First-principles data

Compound	Symmetry	Case	Method	Remark	Result
β-Si3N4(0001) with 6.0 NH2 and 6.0 NH per nm²	-	reaction N-H* + Sn(iPr)(NMe2)3 → N-Sn(iPr)(NMe2)2* + HNMe2 (first ligand exchange), 1.50 nm² cell	transition-state theory on HSE06-D3(BJ)//r2SCAN+rVV10	r2SCAN+rVV10 missed its lab check on barriers	log10 of the rate constant (s⁻¹) for reaction from the adsorbed state at 100 °C -1.7; log10 of the rate constant (s⁻¹) for reaction from the adsorbed state at 200 °C 1.3; log10 of the rate constant (s⁻¹) for reaction from the adsorbed state at 300 °C 3.3; log10 of the rate constant (s⁻¹) for reaction from the adsorbed state at 400 °C 4.6
monoclinic ZrO2	P21/c	Al on Zr's site next to Ta on Zr's site, charge -1, spin 1/2, about C1 symmetry, nucleus: O with 1 Ta at 2.02 Å and 2 Zr at 2.12 to 2.14 Å, 2.02 Å from the atom with the most spin	hybrid DFT (HSE06)	-	a<sub>iso</sub>(¹⁷O) 3.25 MHz; axial component of the ¹⁷O hyperfine tensor, (A∥ − A<sub>iso</sub>)/2 -2.68 MHz; ¹⁷O quadrupole coupling constant -1.49 MHz; asymmetry parameter η 0.46; spin-up minus spin-down electron count in the atom's Voronoi cell 0.024 electrons
adsorbed Al(CH<sub>3</sub>)<sub>2</sub>Cl on RhAl(110) (mixed Al/Rh termination, PF<sub>3</sub> precoverage 3.0 nm⁻²)	-	surface cell area 1.01 nm²	rev-vdW-DF2	-	q<sub>ads</sub> (Bader) 0.27 e; work function shift upon adsorption -0.14 eV; top harmonic vibrational frequency of the adsorbed species 3065 1/cm
polar orthorhombic HfO<sub>2</sub>	Pca2<sub>1</sub>, No. 29	In substituting for Hf, charge +1, spin 1, about C1 symmetry, nucleus: Hf with 7 O at 2.04 to 2.21 Å, 2.18 Å from the atom with the most spin	hybrid DFT (HSE06)	a lower, rearranged state exists; the electron may be partly the host's own	spin-up minus spin-down electron count in the atom's Voronoi cell -0.016 electrons; integrated s spin density inside the atomic PAW sphere -0.001 electrons; p-orbital spin population in the atom's PAW sphere -0.001 electrons; atomic d spin population ρ<sub>d</sub> (PAW sphere) -0.016 electrons
the reaction Rh(C2H4)2(acac)* → Rh(C2H4)(acac)* + C2H4* on Rh(211) precovered with 7.9 NH per nm²	-	1.78 nm² cell, acac: acetylacetonate	RPBE//rev-vdW-DF2	a lower path, on which other bonds change too, may exist; it binds differently on the clean surface	change in transition-state energy from the clean surface, with both energies relative to the gas 1.90 eV
Pd(111) (clean surface)	-	ordered monolayer of the amine C4H11N (R-NH2 → RNH2*, R = butyl), 4.36 molecules per square nanometre, with 2 in the computational cell	BEEF-vdW on rev-vdW-DF2 geometries	this kind of calculation missed its lab check; r2SCAN+rVV10's magnetism here may be an artefact; such changes were mostly too negative	work function change upon coating -2.83 eV
4H-CSi	-	Ir substituting for Si, 4H phase, S = 3/2 center at the Si h site, net charge -2 e, local symmetry close to C_3v	r2SCAN on HSE06 geometries	-	integrated spin density summed over all C sites 1.16 electrons; integrated spin density summed over all Ir sites 1.21 electrons; integrated spin density summed over all Si sites 0.63 electrons
diamond (C)	-	Sc on a lattice site, charge 0, spin 1/2, about Cs symmetry, nucleus: Sc with 12 C at 1.86 to 2.64 Å, part of the defect, 1.86 Å from the atom with the most spin	r2SCAN on HSE06 geometries	transition-metal guests' couplings missed their lab check; the orbital term is left out, and may be large	isotropic ⁴⁵Sc hyperfine coupling constant A<sub>iso</sub> 8.98 MHz; axial ⁴⁵Sc HFC parameter b (A<sub>∥</sub> = A<sub>iso</sub> + 2b) 61.0 MHz
Ta3N5	Cmcm	Ir on Ta's site, on the 8f site with 6 N neighbours at a mean 2.09 Å	r2SCAN with HSE06 band edges	a charge may not be stable; such peaks were too low in GaN	free-to-bound emission peak (radiative electron capture, initial q = 0) 0.72 eV
β-ZrF4(100) with one added ZrF4 unit	-	reaction Zr* + 4 F* + HBr(g) → ZrF3Br(g) + HF(g) at the added Zr atom (originally bonded to 6 F), 1.54 nm² cell	HSE06-D3(BJ)//r2SCAN+rVV10	r2SCAN+rVV10 missed its lab check on which materials etch	total reaction energy per atom removed 1.76 eV
Ru substituting for Si at the coincidence interface of Si-terminated CoSi<sub>2</sub>(111) with two sheets of graphene	-	one solute atom per 1.10 nm², matched at 3:7 surface cells, rotated by 10.9°, graphene strained by 0.1% and 0.1%	RPBE+D4	not checked against measurements; an idealized interface, with no sites tried inside the graphene; the solute relaxes over 1 Å off that site	min E<sub>seg</sub> vs. substitutional solute in bulk CoSi<sub>2</sub> (E<sub>seg</sub> < 0: segregation favored) -0.93 eV
ZnSe (F-43m) with a substitutional indium concentration of 1.4×10²¹ cm⁻³ (6.25% of the zinc sublattice)	-	periodically repeated neutral dopants, lattice constants fixed at the undoped r2SCAN values, no SOC	LAK on r2SCAN geometries	not checked against measurements; its carriers are neither clearly free nor bound	VBM shift upon doping, with host-core alignment 0.003 eV; valence-band-edge spectral weight after doping 97 %; percentage contribution of indium to the valence band maximum (VBM) 0.8 %; exchange splitting of the valence band maximum (minority minus majority spin) 0.025 eV